Computed values

Crystal  Symmetry  Theory  Result
Ca$_4$Zn$_2$As$_2$BiSb  Cm  PBE0  calculated bandgap 1.5 eV
SnSi$_6$C$_7$  Imm2  PET-OMat-S (machine-learned potential)  Hill shear modulus 159.9 GPa; E$_{VRH}$ 374.6 GPa; ν$_H$ 0.171; empirically estimated Vickers hardness 24.15 GPa; longitudinal sound velocity v$_l$ (polycrystalline) 10.12 km s⁻¹; polycrystalline shear wave velocity 6.377 km s⁻¹
Li$_2$CdSiS$_2$Te$_2$  C2  r2SCAN  lowest ω$_{opt}$(Γ) (< 0 if imaginary) 57.64 cm^-1
MnIr$_2$Sn  Fm$\bar{3}$m  AM05  magnetic moment per atom 1.2 μB/atom